CH3C(O)CHCCCH adsorbed on Rh(100); optB88-vdW//rev-vdW-DF2 (remark: the same calculation in rev-vdW-DF2 missed its lab check); ΔE_form with CH4, H2O and H2 gases as the energy reference 5.54 eV
adsorbed PtI on Pt(111); RPBE//rev-vdW-DF2 (remark: the same calculation in rev-vdW-DF2 missed its lab check); formation energy with Pt(s), HI(g) and H2(g) as reference states -0.36 eV
CH2CH adsorbed on Al/Cu-terminated θ-CuAl2(101); optB88-vdW//rev-vdW-DF2 (remark: the same calculation in rev-vdW-DF2 missed its lab check); formation energy referenced to gas-phase CH4 and H2 2.00 eV
N-on-O substitutional defect near the amorphous HfO2/amorphous InGaZn4O7 heterointerface, 2.9 Å into the amorphous InGaZn4O7 from interface 2, at a site bonded to 1 Ga + 3 Zn, Fermi level at the VBM of amorphous InGaZn4O7, against N2 molecules and O2 molecules; HSE06 hybrid DFT (remark: one site in one model; includes a wider rearrangement of the stack; not converged with the cell's size; its depth differs with its charge; not checked against measurements); E_f (q = +5) -5.30 eV; E_f (q = +4) -4.26 eV; E_f (q = +3) -2.19 eV; E_f (q = +2) 0.40 eV; E_f (q = +1) 2.47 eV
In-on-Al substitutional defect near the amorphous Al2O3/amorphous InGaZn4O7 heterointerface, 0.9 Å into the amorphous Al2O3 from interface 2, at a site bonded to 5 O, Fermi level at the VBM of amorphous InGaZn4O7, against tetragonal In and fcc Al; HSE06 hybrid DFT (remark: one site in one model; a hybrid's energy for a metal is a doubtful reference; not checked against measurements); E_f (q = 0) 4.46 eV
V_Ge center in the near-interface region of SiO2-on-Si0.75Ge0.25(110) with Si0.75Ge0.25 strained in plane to Si, interface 1, 4.8 Å into the Si0.75Ge0.25, site coordinated by 1 Ge and 3 Si, Fermi level at the valence-band maximum of Si0.75Ge0.25, relative to Ge; HISS (remark: one site in one model; not checked against measurements); E_f (q = +1) 4.12 eV; E_f (q = -2) 5.55 eV
In on P's site near the interface of Al2O3 on In-terminated InP(001), 1.1 Å into the InP from interface 2, the lower cation-terminated (001) face of InP against Al2O3, at a site bonded to 4 In, Fermi level at the VBM of InP, against tetragonal In and black P; r2SCAN meta-GGA (remark: one site in one model; includes a wider rearrangement of the stack; not checked against measurements); E_f (q = +4) 0.15 eV; E_f (q = +3) 0.36 eV; E_f (q = +2) 0.27 eV; E_f (q = +1) 0.98 eV; E_f (q = 0) 1.54 eV; E_f (q = -2) 3.91 eV
RhCl(CO) adsorbed on the Si-terminated (011) surface of MnP-type RhSi (axes b < a < c) with 3.8 Cl per nm² adsorbed beforehand, surface cell area 1.58 nm²; RPBE//rev-vdW-DF2 (remark: the same calculation in rev-vdW-DF2 missed its lab check on clean surfaces); formation energy with Rh(s), CH4(g), H2O(g), HCl(g) and H2(g) as reference species 1.15 eV
silicon substituted for carbon near the interface of SiO2 with the (1-100) face of 4H-SiC, 0.7 Å into the 4H-SiC from interface 1, at a site bonded to 4 Si, Fermi level at the VBM of 4H-SiC, against Si and graphite; HSE06 hybrid DFT (remark: one site in one model; includes a wider rearrangement of the stack; not checked against measurements); E_f (q = +4) 2.83 eV; E_f (q = +3) 2.45 eV; E_f (q = +2) 2.18 eV; E_f (q = +1) 2.83 eV
Se on Si's site near the interface of pseudomorphic Si0.75Ge0.25 on Si(001), 2.1 Å into the Si0.75Ge0.25 from interface 1, at a site bonded to 4 Si, Fermi level at the VBM of Si0.75Ge0.25, against trigonal Se and Si; HSE06 hybrid DFT (remark: one site in one model; not checked against measurements); E_f (q = +2) 0.75 eV; E_f (q = +1) 1.05 eV; E_f (q = 0) 1.70 eV
F-doped amorphous In-Zn-O (one F_O, In:Zn = 1:5), site: O, original bonds: Zn 1.96/1.99/2.01/2.09 Å, Fermi level: CBM, reference states: ½F2 and ½O2; DD-PBE0 (remark: a learned potential made the glass; not checked against measurements; one site in one model; includes a lasting rearrangement of the glass); E_f (q = +1) -1.47 eV
CH3CHI on Mo(110) with preadsorbed ethylbenzene (1.7 molecules/nm²), 1.75 nm² cell, PhEt: ethylbenzene; optB88-vdW//rev-vdW-DF2 (remark: the same calculation in rev-vdW-DF2 missed its lab check on clean surfaces; an adsorbed state may be short-lived; the search may have missed a lower arrangement of the layer); ΔE_form with CH4, HI and H2 gases as the energy reference 2.33 eV
an O vacancy near the interface of amorphous La2O3 on amorphous HfO2, 2.3 Å into the amorphous La2O3 from interface 1, at a site bonded to 4 La, Fermi level at the VBM of amorphous La2O3, against O2 molecules; HISS (remark: one site in one model; includes a wider rearrangement of the stack; not checked against measurements); E_f (q = +1) 1.90 eV
CH2 adsorbed on Al/Cu-terminated η2-CuAl(001) (axes b < c < a); RPBE//rev-vdW-DF2 (remark: the same calculation in rev-vdW-DF2 missed its lab check); formation energy referenced to gas-phase CH4 and H2 1.00 eV
Ni(acac) adsorbed on Al-terminated NiAl(100), acac: acetylacetonate; rev-vdW-DF2 (remark: this method missed its lab check); formation energy relative to Ni(s), CH4(g), H2O(g) and H2(g) 1.93 eV
Si vacancy near the Al2O3/4H-SiC(0001) interface, 1.4 Å into the 4H-SiC from interface 2, the C face, (000-1), of 4H-SiC against Al2O3, at a site bonded to 4 C, Fermi level at the VBM of 4H-SiC, against Si; HSE06 hybrid DFT (remark: one site in one model; the defect moves or rebonds away from this site; not checked against measurements); E_f (q = +1) 1.19 eV; E_f (q = 0) 3.80 eV
SiH3 adsorbed on Ru(10-15) precovered with 2.4 Me-amd per nm², 1.69 nm² cell, Me-amd: N,N'-dimethylacetamidinate; optB88-vdW//rev-vdW-DF2 (remark: the same calculation in rev-vdW-DF2 missed its lab check on clean surfaces; an adsorbed state may be short-lived); formation energy referenced to gas-phase SiH4 and H2 -2.05 eV
Sc(CH3NCH2)(N(CH3)2) adsorbed on Sc/Si-terminated ScSi(010) (axes c < a < b); optB88-vdW//rev-vdW-DF2 (remark: the same calculation in rev-vdW-DF2 missed its lab check); formation energy relative to Sc(s), CH4(g), NH3(g) and H2(g) 0.65 eV
Ti(cyclo[CCHCHCHCH])Cl3 adsorbed on Si/Ti-terminated C54-TiSi2(131) (axes a < b < c); r2SCAN+rVV10//rev-vdW-DF2 (remark: the same calculation in rev-vdW-DF2 missed its lab check; an adsorbate's ring lies on the surface, and has nearly left its metal; close to its periodic image, so may depend on the cell's size; some starts fell apart, so it may be short-lived); formation energy relative to Ti(s), CH4(g), HCl(g) and H2(g) -1.15 eV
interstitial hydrogen in amorphous indium hafnium oxide (In:Hf = 5:1), mean over sites, EF = Ec, versus ½H2; DD-PBE0 (remark: a learned potential made the glass; not checked against measurements); E_f (q = +1) -0.38 eV; formation energy in charge state -1 (hydride configurations only for charge -1) 0.84 eV
SiHI2 adsorbed on Ni-terminated δ-Ni2Si(100) (axes b < a < c) precovered with 2.9 CH2CHCH2 per nm², surface cell area 1.05 nm²; optB88-vdW//rev-vdW-DF2 (remark: the same calculation in rev-vdW-DF2 missed its lab check on clean surfaces; the layer rearranges into a higher form than its reference, and a lower one may exist); ΔE_form with HI, SiH4 and H2 gases as the energy reference -2.83 eV
a Si vacancy near the interface of HfO2/SiO2 on Si0.5Ge0.5(001) strained to Si, 7.4 Å into the Si0.5Ge0.5 from interface 1, the upper (001) face of Si0.5Ge0.5 against SiO2, at a site bonded to 4 Si, Fermi level at the VBM of Si0.5Ge0.5, against Si; HSE06 hybrid DFT (remark: one site in one model; a nearby site is lower; a lower state of another sort isn't counted; not checked against measurements); E_f (q = 0) 3.81 eV
interstitial oxygen in amorphous gallium zinc oxide (Ga:Zn = 1:2), site adopting a peroxide structure at charge 0, where one O sits 1.94 and 1.94 Å from two Ga and the other 2.05 and 2.06 Å from two Zn, electron chemical potential at the CBM, energies relative to ½O2; HSE06 (relaxed in HSE06) (remark: a learned potential made the glass; not checked against measurements, and a related check on crystals missed; one site in one model; a lower form exists; includes a lasting rearrangement of the glass); E_f (q = -2) -2.09 eV
self-trapped holes (a peroxide at charge +2) in amorphous In-Ga oxide (In:Ga = 1:5), mean across valence-band-edge sites, εF at the CBM, defect-free film as reference; HSE06 hybrid DFT (remark: a learned potential made the glass; not checked against measurements, and a related check on crystals missed); E_f (q = +2) 4.23 eV